{"compound": "TaZrS2Te2", "space_group": "P3m1, no. 156", "method": "r²SCAN", "density of states within about 0.4 eV of the Fermi energy [states/eV per atom]": 0.450}
{"compound": "Cr3Si-type PtNb3", "method": "MS-B86bl", "density of states within about 0.4 eV of the Fermi energy [states/eV per atom]": 1.084}
{"compound": "bcc vanadium", "method": "vdW-DF-cx", "density of states within about 0.4 eV of the Fermi energy [states/eV per atom]": 1.652}
{"compound": "La-Ga compound La3Ga", "space_group": "P63/mmc, no. 194", "method": "MS1", "density of states within about 0.4 eV of the Fermi energy [states/eV per atom]": 1.019}
{"compound": "ordered In0.5Ga0.5Sb", "space_group": "C222, no. 21", "system": "neutral Ga vacancy (VGa) (site 1 of 2), 36-atom cell", "method": "GGA-PBEsol", "density of states within about 0.4 eV of the Fermi energy [states/eV per atom]": 0.431}
{"compound": "UB2C", "space_group": "R-3m, no. 166", "system": "P at the C position (PC), 1 in 6", "method": "HSE", "density of states within about 0.4 eV of the Fermi energy [states/eV per atom]": 0.242, "spin polarisation in the vicinity of the Fermi level [%]": 14.69, "net spin magnetization integrated over the cell [μ_B]": 10.93, "maximum local spin moment [μ_B]": 1.644}
{"compound": "In2TeSe", "space_group": "R-3m", "system": "neutral Te-on-In antisite, 28-atom cell", "method": "r²SCAN", "density of states within about 0.4 eV of the Fermi energy [states/eV per atom]": 0.426}
{"compound": "Sc4PSe2S", "space_group": "P2/m, no. 10", "system": "neutral S self-interstitial (S_i), 32-atom cell", "method": "r2SCAN+SOC", "density of states within about 0.4 eV of the Fermi energy [states/eV per atom]": 0.413}
{"compound": "zirconium gallium nitride (Zr3GaN2)", "space_group": "P63/mmc, no. 194", "method": "r2SCAN+SOC", "density of states within about 0.4 eV of the Fermi energy [states/eV per atom]": 0.410}
{"compound": "Cu4La3P4O2", "space_group": "I4/mmm, no. 139", "system": "neutral antisite P on the Cu sublattice (PCu), 26-atom cell", "method": "GGA-PBEsol", "density of states within about 0.4 eV of the Fermi energy [states/eV per atom]": 0.246}
{"compound": "Ca-Zn compound CaZn", "space_group": "R-3m, no. 166", "system": "Ni at the Zn position (NiZn), 1 in 14", "method": "r²SCAN", "density of states within about 0.4 eV of the Fermi energy [states/eV per atom]": 0.713}
{"compound": "La-Ga-Sn compound La2Ga2Sn", "space_group": "P4/mbm, no. 127", "system": "Al at the Ga position (AlGa), 1 in 12", "method": "r²SCAN", "density of states within about 0.4 eV of the Fermi energy [states/eV per atom]": 0.530}
{"compound": "Ni4MnFe3", "space_group": "I4/mmm", "method": "mBEEF", "density of states within about 0.4 eV of the Fermi energy [states/eV per atom]": 0.706, "spin polarisation in the vicinity of the Fermi level [%]": -50.41, "maximum local spin moment [μ_B]": 3.397}
{"compound": "Ni-Ag-In-Bi compound Ni6AgIn4Bi", "space_group": "Imm2, no. 44", "method": "GGA-PBEsol", "density of states within about 0.4 eV of the Fermi energy [states/eV per atom]": 0.548}
{"compound": "Nb-Co-Ni-Al compound NbCo3Ni3Al", "space_group": "Amm2, no. 38", "method": "mBEEF", "density of states within about 0.4 eV of the Fermi energy [states/eV per atom]": 0.628, "spin polarisation in the vicinity of the Fermi level [%]": -34.65, "maximum local spin moment [μ_B]": 1.390}
{"compound": "Mn-Rh-Pt compound Mn3Rh2Pt", "space_group": "P-3m1, no. 164", "method": "r²SCAN", "density of states within about 0.4 eV of the Fermi energy [states/eV per atom]": 0.578, "spin polarisation in the vicinity of the Fermi level [%]": 60.54, "Voigt–Reuss–Hill shear modulus [GPa]": 83.99, "VRH-averaged elastic modulus E [GPa]": 218.5, "single-crystal elastic constant C11 [GPa]": 302.4, "single-crystal elastic constant C12 [GPa]": 127.1}